Computed values

compound & theory & result \\
\hline
sample 4 of the contact of amorphous Co$_{0.50}$Si$_{0.50}$ on silicon with Si replaced by Sn at plane 2, site 1 (4 Si neighbours) & DFT (r2SCAN) & excess volume introduced by the dopant 5.79 Å^3; residual ΔE after dopant removal -0.022 eV; abs(ΔV) remaining after removal of the dopant 0.65 Å^3 \\
insertion of SiH$_2$ into the H$_3$C–GeH$_3$ bond & CCSD(T) (Psi4, basis: cc-pV(T+d)Z) & Δ$_r$E -241.17 kJ/mol \\
the insertion of GeH(OH) into H3C-SiH3 & CCSD(T) at the basis limit & insertion barrier relative to separated reactants 124.08 kJ/mol; Δ$_r$E -89.76 kJ/mol; singlet–triplet separation of the inserting reagent 193.75 kJ/mol \\
a-Ti$_{0.50}$Si$_{0.50}$/Si contact sample 6 with interstitial P in the film (site 3, neighbors: 1 Ti, 4 Si) & DFT (r2SCAN) & excess volume introduced by the dopant 12.0 Å^3; residual ΔE after dopant removal 0.00087 eV; abs(ΔV) remaining after removal of the dopant 0.34 Å^3 \\
O hopping along O-Ge(for Si⁴⁺)-O in amorphous SiO2, model A (around 49: Si-O-Si 131° and 146°) at -2.2% strain & HSE06 (VASP, on a learned potential's structure, spin orbit: False) & E$_m$ 2.25 eV \\
S diffusion step at the (110) Si/SiO$_2$ boundary (structure D, path Si³⁺→O→Si⁴⁺, across #28, Si-O-Si = 158°) & hybrid DFT (HSE06) & E$_m$ 0.88 eV \\
O2 on Rh(111), with oxygen at 1/4 ML & the mean of r²SCAN and BEEF-vdW & O$_2$ dissociation energy barrier ΔE‡ 0.00 eV; O$_2$ dissociative chemisorption energy -2.80 eV; work function of the surface before the arrival of O$_2$ 5.85 eV \\
oxygen on the (0001) face of titanium subjected to -2% strain & the mean of r²SCAN and BEEF-vdW & adsorption energy E$_{ads}$ of O at 1/4 monolayer -6.03 eV; differential O adsorption energy from 1/4 to 1/2 ML -5.63 eV; adsorption energy of oxygen on increasing the coverage from 1/2 to 1 ML -4.79 eV; energy change ΔE for reversing the order of the top two layers beneath an oxygen adlayer 0.00 eV atom⁻¹ \\
oxygen on a monolayer of Cu on Rh on Ru(0001) at +3% strain & the mean of r²SCAN and BEEF-vdW & adsorption energy E$_{ads}$ of O at 1/4 monolayer -1.84 eV; differential O adsorption energy from 1/4 to 1/2 ML -0.96 eV; adsorption energy of oxygen on increasing the coverage from 1/2 to 1 ML 0.33 eV; energy change ΔE for reversing the order of the top two layers beneath an oxygen adlayer 0.26 eV atom⁻¹ \\
Σ3 (110) twist boundary in copper with carbon replacing the host atom at the open site and sulfur replacing the one at the tight site & PET-MAD (a learned potential, grain ang: 15, relaxed ang: 10) & per-defect segregation energy -0.45 eV; excess volume ΔV/A 0.970 Å \\
Al dopant occupying Si site 4 in plane 2 of an amorphous Ti$_{0.50}$Si$_{0.50}$ contact to Si (2 Ti and 4 Si nearest neighbors, sample 9) & HSE06 + SOC & energy change on segregation from the bulk -1.77 eV; ΔΦ$_{Bn}$ 0.160 eV \\
a Σ19(331) grain boundary in Ir with P in hole 1 & DFT (r2SCAN) & per-defect segregation energy -2.23 eV; grain boundary energy per unit area -0.79 J m-2; excess volume ΔV/A 0.784 Å \\
O/Pt(111) at +2% strain after exposure to 10 L of O$_2$ at 450 K & r²SCAN (VASP) & differential O adsorption energy at the final coverage -1.44 eV; average E$_{ads}$ of O -1.40 eV \\
sulfur in place of germanium at site 6, coordinated to 7 Ti and 2 Si, inside the amorphous Ti$_{0.62}$(Si,Ge)0.38 layer contacting the Si$_{0.5}$Ge$_{0.5}$ substrate (sample 4) & HSE06 (VASP, unrelaxed, k points: 2, spin: True) & energy change on segregation from the bulk -2.54 eV; ΔΦ$_{Bn}$ -0.026 eV \\
P_Si at the a-Ni$_{0.50}$(Si,Ge)0.50/Si$_{0.5}$Ge$_{0.5}$ interface (sample 3, plane 4, site 1, coordinated by 4 Si) & r²SCAN (VASP, relaxed) & energy change on segregation from the bulk -0.5 eV; ΔΦ$_{Bn}$ -0.501 eV; excess volume introduced by the dopant -1.53 Å^3 \\
oxygen migration along O–Si⁴⁺–O in amorphous SiO$_2$ (model B, site 50, Si–O–Si angles of 129° and 134°) & hybrid DFT (HSE06) & E$_m$ 1.41 eV \\
the insertion of Ga(CH3) into H3Si-OCH3 & ωB97M-V (PySCF, def2-TZVPD, basis: jun-cc-pV(T+d)Z) & Δ$_r$E -42.63 kJ/mol \\
germanium migrating across the O–Si(IV)–O unit around site 79 in SiO$_2$ glass (model A, 137° and 138° Si–O–Si bridges) & r²SCAN (VASP, on a learned potential's structure) & E$_m$ 1.25 eV \\
oxygen on a monolayer of Pt on Os(0001) at +4% strain & the mean of r²SCAN and BEEF-vdW & adsorption energy E$_{ads}$ of O at 1/4 monolayer -0.80 eV; differential O adsorption energy from 1/4 to 1/2 ML -0.51 eV; adsorption energy of oxygen on increasing the coverage from 1/2 to 1 ML 0.54 eV; ΔΦ at 1/4 ML 0.52 eV; ν$_⊥$(O) at 1/4 ML 414 cm-1; energy change ΔE for reversing the order of the top two layers beneath an oxygen adlayer 0.16 eV atom⁻¹ \\
O$_2$ interacting with the Os(0001) slab carrying 1/4 ML of chemisorbed oxygen & BEEF-vdW (VASP, free layers: 2, k points: 12, layers: 6) & O$_2$ dissociation energy barrier ΔE‡ 0.00 eV; O$_2$ dissociative chemisorption energy -3.69 eV; work function of the surface before the arrival of O$_2$ 5.51 eV \\
Si migration along the Si⁰–Si²⁺–O path at the Si(001)/SiO$_2$ interface under +3.2% strain (model A, entry 3, Si–Si = 2.40 Å, ∠Si–O–Si = 126°) & r²SCAN (CP2K, relaxed) & final-state energy relative to the initial state of the hop 0.06 eV \\
Na hopping along Si²⁺-O-Si⁴⁺ at a Si(001)/SiO2 interface, model A (across 15: Si-O-Si 142°) & r²SCAN (CP2K, on a learned potential's structure, repeats: 2x1x1) & formation energy referenced to the atom in crystalline Si -3.02 eV \\
migration of fluorine via Si⁰–Si³⁺–O in model H of the thick SiO$_2$/Si(001) interface (entry 22: d(Si–Si) = 2.42 Å, ∠Si–O–Si = 142°) & HSE06 (CP2K, on relaxed structures, force limit: 0.15, mesh: 1) & formation energy referenced to the atom in crystalline Si -1.91 eV \\
(10-13) Ru GB with O solute occupying the substitutional site with less free volume & DFT (r2SCAN) & excess volume ΔV/A 0.597 Å; specific resistance AR 0.576 fΩ m² \\
insertion of SiCl$_2$ into the H$_3$Si–SiH$_3$ bond & CCSD(T) at the basis limit & insertion barrier relative to separated reactants 77.99 kJ/mol; Δ$_r$E -140.01 kJ/mol; singlet–triplet separation of the inserting reagent 229.32 kJ/mol \\
oxygen on Rh_ML/Os/Pd(111) & the mean of r²SCAN and BEEF-vdW & adsorption energy E$_{ads}$ of O at 1/4 monolayer -1.93 eV; differential O adsorption energy from 1/4 to 1/2 ML -1.39 eV; energy change ΔE for reversing the order of the top two layers beneath an oxygen adlayer -0.11 eV atom⁻¹ \\
the insertion of BF into ClH2Si-Cl & MP2 (Psi4) & Δ$_r$E -179.33 kJ/mol \\
sample 7 of the contact of amorphous Ti$_{0.50}$Si$_{0.50}$ on silicon with Si replaced by B at plane 3, site 3 (4 Si neighbours) & HSE06 (our DFT code, unrelaxed) & energy change on segregation from the bulk -0.58 eV; ΔΦ$_{Bn}$ 0.540 eV \\
substitutional As on Si site 2 (2 Ge and 2 Si neighbours) in plane 3 of the a-Ti$_{0.50}$(Si,Ge)0.50/Si$_{0.5}$Ge$_{0.5}$ contact (wide sample 10) & HSE06 + SOC & energy change on segregation from the bulk -0.79 eV; ΔΦ$_{Bn}$ -0.346 eV \\
O/Ir/Os/Ir(111) & r²SCAN (VASP, free layers: 2, k points: 12, layers: 4, spin orbit: True) & adsorption energy E$_{ads}$ of O at 1/4 monolayer -1.53 eV; ν$_⊥$(O) at 1/4 ML 511 cm-1 \\
O/Al/Rh/Al(111) at +2% strain & r²SCAN (VASP, free layers: 4, k points: 24, layers: 7) & adsorption energy E$_{ads}$ of O at 1/4 monolayer -4.60 eV; ΔΦ at 1/4 ML 0.11 eV \\
(20-21) grain boundary in ruthenium with sulfur filling interstice 1 and nitrogen replacing the host atom at the open site & DFT (r2SCAN) & per-defect segregation energy -1.03 eV; grain boundary energy per unit area -0.36 J m-2; excess volume ΔV/A 1.02 Å \\